According to r²SCAN with HSE06 band edges, interstitial Zn in 15R-ZnS (R3m) (in the growth that favours it most) has a formation energy with Fermi level at valence band top (charge +2) of -1.22 eV, a formation energy with Fermi level at valence band top (charge +1) of 1.04 eV, a formation energy with Fermi level at valence band top (charge 0) of 3.40 eV, a formation energy with Fermi level at valence band top (charge -1) of 7.42 eV and a formation energy with Fermi level at valence band top (charge -2) of 10.80 eV. At the r²SCAN+U level, the (010) surface of AlMoO4 (Cmmm) (ending in O over AlMoO2) shows a surface energy of 0.77 J/m2.